DFT results

[HSE06] m-ZrO₂, chlorine substituting for oxygen complexed with the oxygen vacancy, charge +2, spin 1/2, on the O site with 3 Zr at a mean 2.09 Å and the O site with 3 Zr at a mean 2.09 Å, about C1 symmetry, nucleus: Zr with 5 O at 2.02 to 2.14 Å and 1 Cl at 2.43 Å, 3.61 Å from the atom with the most spin (remark: hardly checked against measurements for such a metal; much of the isotropic part may be the PAW potential's error; the isotropic part is numerically unsure by about 3 MHz; the orbital term is left out, and may be large; the isotropic part lacks core polarization): ⁹¹Zr principal hyperfine coupling constant of smallest magnitude = 0.65 MHz, A(⁹¹Zr) principal value (middle in magnitude) = 6.56 MHz, ⁹¹Zr hyperfine interaction tensor eigenvalue of greatest magnitude = -16.2 MHz
[HSE06] alpha-quartz SiO2 (P3221), Zr on Si's site next to interstitial Na, charge 0, spin 1/2, about C1 symmetry, nucleus: Zr with 4 O at 1.97 to 2.06 Å, part of the defect and with the most spin (remark: hardly checked against measurements for such a metal; this charge is never the stable one; much of the isotropic part may be the PAW potential's error; the isotropic part is numerically unsure by about 3 MHz; the orbital term is left out, and may be large; the isotropic part lacks core polarization): ⁹¹Zr principal hyperfine coupling constant of smallest magnitude = -143 MHz, A(⁹¹Zr) principal value (middle in magnitude) = -176 MHz, ⁹¹Zr hyperfine interaction tensor eigenvalue of greatest magnitude = -190 MHz
[HSE06] ZrHfO₄ (#7), scandium substituting for hafnium complexed with titanium substituting for hafnium, polar orthorhombic phase, Hf and Zr in alternate (001) planes, charge 0, spin 1/2, about C1 symmetry, nucleus: Zr with 7 O at 2.02 to 2.29 Å, 2.28 Å from the atom with the most spin (remark: hardly checked against measurements for such a metal; a lower, rearranged state exists; the isotropic part is numerically unsure by about 3 MHz; the isotropic part lacks core polarization): ⁹¹Zr principal hyperfine coupling constant of smallest magnitude = 6.82 MHz, A(⁹¹Zr) principal value (middle in magnitude) = 7.53 MHz, ⁹¹Zr hyperfine interaction tensor eigenvalue of greatest magnitude = 8.12 MHz